Formula & Symmetry & Case & Functional & Remark & Result \\
\hline
Si(100)-2×1 surface saturated with H–Si–Si–NH$_{2}$ dimers, all oriented the same way within a row & - & surface N atom (bonded to H and Si, and to Mo of the adsorbate; donating an H bond to N; 0.1 Å below the adsorbate-free surface's top heavy atom) beside the adsorbed product of the step N-H* + MoO2Cl2 → N-MoO2Cl* + HCl, 0.85 nm⁻² coverage & r2SCAN on r2SCAN+rVV10 geometries & the product may have lower forms & Q$_{Bader}$ of N (ground state) -1.60 e; QTAIM charge of N in the presence of the core hole, including the hole's charge -1.40 e \\
WCl5 adsorbed on fluorinated monoclinic HfO2(001), with 7.6 bridging F per nm² & - & coverage 0.95 per nm², intact & HSE06-D3//r2SCAN+rVV10 & not checked against measurements; one of several forms of this termination; the surface is metastable, as it has a lower form & electronic adsorption energy ΔE$_{ads}$, exothermic negative -2.03 eV \\
gaseous PO2H & - & name: hydridodioxophosphorus & ωB97X-D3(BJ) & - & Hirshfeld charge of the phosphorus atom 0.59 e; q$_{Hirshfeld}$ per O atom -0.33 e; Hirshfeld charge of the hydrogen atom 0.06 e \\
copper impurity at the CSL Σ3 (111)[1-10] symmetric tilt boundary in face-centred cubic aluminum & - & areal solute density 1/0.83 nm⁻² & DFT-r2SCAN & not checked against measurements & energy change on moving the solute from a substitutional site in bulk Al to its most stable site on either fracture surface 0.05 eV \\
single manganese solute atom on a substitutional site 2.5 Å below the (110) surface of copper & - & - & rev-vdW-DF2 & this method missed its lab check on pure metals & E$_{f}$(Mn_Cu) referenced to a free Mn atom and solid Cu -3.47 eV; E$_{segr}$ from a like site at 3.7 Å depth to this site (negative if exothermic) -0.10 eV \\
HfF$_{4}$(s) & C2/c & etch reaction HfF4(s) + 4 HNMe2(g) → Hf(NMe2)4(g) + 4 HF(g) & rev-vdW-DF2//r2SCAN+rVV10 & only r2SCAN+rVV10 has a lab check's verdict & energy of the overall reaction per atom removed 6.54 eV \\
wurtzite zinc(II) oxide & P6$_{3}$mc, hexagonal & As substitutional on Zn (As$_\text{Zn}$), q = +3, defect density 1×10²⁰ cm⁻³, without phonon-carrier scattering & HSE06 (partly with r2SCAN force constants) + T-matrix and Boltzmann transport & the same calculation in r2SCAN missed its lab check on dopants that give free carriers; the defect's scattering is probably a little low; the longest shear waves are probably too slow & mean phonon-defect scattering rate τ⁻¹ at 0.5 THz from the force-constant perturbation V$_{K}$ alone 0.051 ns⁻¹; mean phonon-defect scattering rate τ⁻¹ at 1 THz from the force-constant perturbation V$_{K}$ alone 0.85 ns⁻¹ \\
amorphous InGaZnO4 & - & Zn atom (neighbours O at 1.98, 1.98, 2.02 and 2.05 Å; nearest metal Ga at 2.98 Å; 2.67 Å from the defect) at an O vacancy (charge +2; the missing O was bonded to 1 In, 1 Ga and 1 Zn; nearest metals Ga at 2.3 Å, In at 2.5 Å, Zn at 2.7 Å, Ga at 2.7 Å and Ga at 3.2 Å) & DFT-r2SCAN & not checked against measurements; a learned potential made the glass; without the cell's charged background, about 0.2 eV higher per unit of positive charge; with the core hole its sign may differ & ΔE$_{B}$(Zn 1s, initial state) with respect to the pristine-film Zn average 0.79 eV; initial-state zinc 1s core-electron binding energy minus that of the same atom without the defect 0.76 eV \\
alpha-aluminium oxide & - & Se substitutional on O (Se$_\text{O}$), spin magnetic moments of 0 and 1 μB in charge states +2 and +1, respectively & DD-r2SCAN & one charge is never the lowest (negative U); a lower electronic state was found; one vibration describes it poorly; such barriers missed their lab check, and real ones can be far lower & activation barrier for capture of an electron at charge +2, Marcus model 1.56 eV \\
gas-phase dissociative ionization e⁻ + Y(SMe)3 → Y(SMe)2 + SMe⁺ + 2 e⁻ & - & - & PBE0-D3(BJ)//ωB97X-D3(BJ) & not checked against measurements & 0 K thermochemical threshold energy 12.92 eV \\
gas-phase dissociation PH2Me → PH2 + CH3 & - & - & CCSD(T)//ωB97X-D3(BJ) & not checked against measurements & BDE(0 K) 2.98 eV \\
wurtzite AlN & P63mc & H on N's site, neutral, H relaxed off the site, like an interstitial beside a vacancy, 1e20 defects/cm³ & r2SCAN + T-matrix and Boltzmann transport & this method missed its lab check & mean phonon-defect scattering rate τ⁻¹ at 2 THz from the force-constant perturbation V$_{K}$ alone 1.8 ns⁻¹; mean phonon-defect scattering rate τ⁻¹ at 3 THz from the force-constant perturbation V$_{K}$ alone 15 ns⁻¹; mean phonon-defect scattering rate τ⁻¹ at 4 THz from the force-constant perturbation V$_{K}$ alone 110 ns⁻¹; mean phonon-defect scattering rate τ⁻¹ at 6 THz from the force-constant perturbation V$_{K}$ alone 150 ns⁻¹; mean phonon-defect scattering rate τ⁻¹ at 8 THz from the force-constant perturbation V$_{K}$ alone 100 ns⁻¹; mean phonon-defect scattering rate τ⁻¹ at 12 THz from the force-constant perturbation V$_{K}$ alone 110 ns⁻¹ \\
amorphous In-Ga-Zn oxide (In:Ga:Zn = 2:1:1) & - & Ga atom (bonded to 4 O; 2.43 Å from the defect) at an O vacancy holding one H (charge +1; as H on metal; the missing O was bonded to 1 In and 2 Ga; nearest metals In at 1.9 Å, Ga at 2.4 Å, Ga at 2.7 Å, Zn at 3.2 Å and Zn at 3.3 Å) & DFT-r2SCAN & such values missed their lab check; a learned potential made the glass & C_Q (e²qQ/h) of ⁷¹Ga 30.5 MHz; η (EFG) 0.84 \\
sinoite (disilicon dinitride oxide) & - & B substitutional on O (B$_\text{O}$) & DFT-r2SCAN & - & nearest-neighbour B–O distance, charge state +3 1.44 Å; displacement of B from the lattice site in charge state +3 2.20 Å; nearest-neighbour B–O distance, charge state +1 1.46 Å; displacement of B from the lattice site in charge state +1 1.07 Å; nearest-neighbour B–Si distance, charge state 0 1.90 Å; displacement of B from the lattice site in charge state 0 0.50 Å \\
IrPdB & Fdd2, orthorhombic & structure optimized with r2SCAN, axes chosen so that b > a > c & DFT-r2SCAN & - & ballistic conductance per unit area across the (001) plane 0.498 ×10¹⁵ S/m²; ballistic conductance per unit area across the (100) plane 0.486 ×10¹⁵ S/m²; ballistic conductance per unit area across the (010) plane 0.331 ×10¹⁵ S/m²; ballistic conductance per unit area across the (110) plane 0.443 ×10¹⁵ S/m²; ballistic conductance per unit area across the (101) plane 0.486 ×10¹⁵ S/m²; ballistic conductance per unit area across the (011) plane 0.462 ×10¹⁵ S/m² \\
the gas-phase reaction HfCl3(NHMe) → HfCl3 + NHMe & - & - & CCSD(T)//PBE0-D3(BJ) & not checked against measurements & bond dissociation enthalpy (BDE) at 298 K 425.9 kJ/mol \\
tetragonal (P42/nmc) ZrO$_{2}$ co-doped with 6.25 at.% Sc and 6.25 at.% V (cation basis) & - & relaxed lattice parameters and positions (zero stress), one Zr$_{28}$Sc$_{2}$V$_{2}$O$_{64}$ SQS, no configurational averaging & DFT (LDA) & not checked against measurements; the cell is held, and may deform if free & ε$_{∞}$ (mean) 5.68 \\
magnesium in place of indium plus added hydrogen close to where amorphous Al$_{2}$O$_{3}$ meets the (001) surface of bixbyite-phase In$_{2}$O$_{3}$ & - & distance to interface 1: 3.8 Å, bixbyite In$_{2}$O$_{3}$ side & DFT-HSE06 & one site in one model; not checked against measurements & ΔE$_{rxn}$ of passivation at E$_{F}$ = (E$_{c}$ + E$_{v}$)/2 of bixbyite In$_{2}$O$_{3}$ (reference: H$_{2}$ molecules, negative = exothermic) -2.11 eV \\
hydrogen-covered germanium (111) surface & - & neutral Ga atom on Ge's site, surface cell area 1.25 nm² & r2SCAN+rVV10 & - & mean bond distance from Ga in the top atomic layer to neighbouring host atoms 2.45 Å; average gallium–host bond length (gallium in the second atomic layer) 2.43 Å; mean Ga–host bond length with Ga two atomic layers below the topmost layer 2.43 Å; mean length of the Ga atom's bonds to the host (in the fourth atomic layer) 2.43 Å; mean length of the Ga atom's bonds to the host (in the eighth atomic layer) 2.42 Å; mean length of the Ga atom's bonds to the host (in the top atomic layer, without that site's H) 2.39 Å \\
surface-hydroxylated m-ZrO$_{2}$(-111) (4.5 OH_br/nm²) & - & C atom (in C12H33HfN4; bonded to 3 H and N; one of 4 alike) of reacted Hf(NEtMe)4 (turned into C12H33HfN4 (with H from the slab, on O and Zr)), 0.75 nm⁻² coverage & r2SCAN ΔSCF on r2SCAN+rVV10 geometries & not checked against measurements; other products may be lower & C 1s core-electron binding energy (CEBE) relative to that of C with 3 H and one N as bonded neighbors in the free TEMAH molecule -0.53 eV; initial-state contribution to the C 1s core-level shift relative to C bonded to 3 H and N in gas-phase Hf(NEtMe)4 0.31 eV; C 1s BE shift due to core-hole screening, relative to C coordinated by 3 H and N in gas-phase TEMAH -0.84 eV \\
4H-SiC & P63mc & interstitial Si, 4H polytype, charge +3, spin 1/2, about C3v symmetry, nucleus: Si with 4 C at 1.83 to 2.06 Å and 1 Si at 2.36 Å, 2.36 Å from the atom with the most spin, mean of 3 alike & DFT-HSE06 & this charge is never the stable one; the isotropic part lacks core polarization & weakest principal silicon-29 hyperfine coupling -48.0 MHz; middle principal silicon-29 HFC value by magnitude -49.2 MHz; largest-magnitude principal component of A(²⁹Si) -49.5 MHz \\
SiCl$_{3}$OC(CH$_{3}$)(CHC(CH$_{3}$)(O))* → acac* + SiCl$_{3}$* on the Si-terminated PtSi(011) surface (b < a < c) & - & acac: acetylacetonate & harmonic transition-state theory on RPBE//rev-vdW-DF2 & a lower, chelated state may have been missed; only an estimate, as no saddle converged & log10 of the forward rate constant in s⁻¹ at 200 °C -2.1; log10 of the forward rate constant in s⁻¹ at 300 °C 0.6; log10 of the forward rate constant in s⁻¹ at 400 °C 2.4 \\
Al on Mo's site in a stack of amorphous Al2O3 between Mo(110) electrodes & - & topmost electrode plane facing the oxide at interface 1, 3 Al + 10 Mo ligands, N$_{s}$ = 8.9×10¹³ cm⁻² & DFT-r2SCAN & one site in one model; not checked against measurements & formation energy at the electrode's Fermi level (against fcc Al and bcc Mo) -0.59 eV \\
polar o-Hf$_{0.5}$Zr$_{0.5}$O$_{2}$ co-doped on the cation sublattice with Al (12.5%) and Nb (12.5%) & - & relaxed lattice parameters and positions (zero stress), one Hf$_{12}$Zr$_{12}$Al$_{4}$Nb$_{4}$O$_{64}$ SQS, no configurational averaging & DFT-PBEsol & not checked against measurements & a 5.275 Å; unit-cell parameter b 4.955 Å; c 5.017 Å \\
reactant-side complex (gas-phase ligand exchange, IrCl(CO)$_{3}$ + BH$_{3}$ → IrH(CO)$_{3}$ + BH$_{2}$Cl) & - & singlet state & ωB97X-D3(BJ) & - & Ir-Cl internuclear distance for the bond broken in going from reactants to products 2.32 Å; Ir-Cl Mayer bond order (bond broken by the reaction) 0.79; B-H internuclear distance for the bond broken in going from reactants to products 1.20 Å; B-H Mayer bond order (bond broken by the reaction) 0.99; Ir–H distance (bond formed in the reaction) 2.75 Å; Mayer bond order (MBO) of the Ir–H bond created during the reaction 0.00 \\
cubic diamond (carbon) & - & substitutional Ti (Ti$_\text{C}$), lowest-energy structure taken separately for each charge & DFT-HSE06 & - & trace of the relaxation volume tensor for q = -1, E$_{F}$ at the VBM 12.4 Å^3; ΔV$_{rel}$ (q = -1, E$_{F}$ = E$_{C}$) 11.5 Å^3; min. slope of formation energy vs. (001) biaxial tensile strain across orientational variants of the defect, q = -1, E$_{F}$ = VBM -673 meV/%; maximum dE_f/dε over defect orientations for biaxial tensile strain in the (001) plane, q = -1, E$_{F}$ at the VBM -577 meV/%; strain derivative of the defect formation energy for uniaxial stress along [110] (tensile strain positive), charge state -1, E$_{F}$ at the VBM, minimum over defect orientations -333 meV/%; maximum strain derivative of the defect formation energy over orientations, uniaxial tension along [110], charge state -1, Fermi level at the VBM -286 meV/% \\
elementary step AlH$_{3}$Br* + * → AlH$_{2}$Br* + H* on Al$_{3}$Ta(110) with Al termination & - & - & r2SCAN+rVV10//rev-vdW-DF2 & this method puts whole depositions too far uphill & reaction energy for separately adsorbed reactants and products 0.12 eV \\
gaseous InMe2(OH)⁻ & - & doublet, anion of: hydroxodimethylindium & ωB97X-D3(BJ) & - & Hirshfeld charge of the indium atom 0.14 e; least positive partial charge on a single methyl ligand from Hirshfeld population analysis -0.36 e; highest Hirshfeld charge on any one methyl ligand -0.34 e; OH group charge (Hirshfeld) -0.44 e; Hirshfeld spin population on the In atom 0.72; lowest Hirshfeld ligand spin population ρ$_{s}$(CH3) 0.10 \\
the reaction RhCl(CO)2* → RhCl(CO)* + CO* on Rh(111) precovered with 3.0 Cl per nm² & - & 1.01 nm² cell & harmonic transition-state theory on RPBE//rev-vdW-DF2 & - & log10 of the forward rate constant in s⁻¹ at 200 °C 11.4; log10 of the forward rate constant in s⁻¹ at 300 °C 11.7; log10 of the forward rate constant in s⁻¹ at 400 °C 11.9; common logarithm of the rate constant of the back reaction in s⁻¹ per site, at 300 °C and unit coverages 6.7; log10 of the unblocked reaction probability per gas-surface encounter at 300 °C (no blocking by the layer) 0.0 \\
SiH$_{4}$ adsorbed on GaAs(100)-(2×2), ending in As dimers with one H each & - & molecular adsorbate, areal density 0.78 nm⁻² & r2SCAN+rVV10 & - & Q$_{Bader}$(adsorbate), net -0.02 e; adsorption-induced change in vacuum level, ΔE$_{vac}$ -0.04 eV \\
wurtzite AlN with 33.3% La on the cation sublattice & - & (0001)-oriented film at +2% biaxial strain, single Al$_{32}$La$_{16}$N$_{48}$ special quasirandom structure & r2SCAN+rVV10 & - & mean Z*$_{⊥}$(Al), perpendicular to c 2.65 e; mean Z*$_{33}$ of Al (3 ∥ c) 2.73 e; mean Z*$_{⊥}$(La), perpendicular to c 3.82 e; mean Z*$_{33}$ of La (3 ∥ c) 3.94 e; mean Z*$_{⊥}$(N), perpendicular to c -3.04 e; mean Z*$_{33}$ of N (3 ∥ c) -3.14 e \\
inward diffusion of H at the Ru/Si-terminated CsCl-type RuSi(110) surface & - & the most weakly bound atom of an adsorbed layer of 9.6 H atoms/nm² (7 per cell), with the others left on the surface, from its most stable site on the surface to that up to 2.15 Å deep, no tunneling & r2SCAN+rVV10 + harmonic transition-state theory on rescaled rev-vdW-DF2 geometries and vibrations & not checked against measurements & decadic logarithm of the 200 °C rate coefficient in s⁻¹ -1.8; decadic logarithm of the 300 °C rate coefficient in s⁻¹ 0.8; decadic logarithm of the 400 °C rate coefficient in s⁻¹ 2.6 \\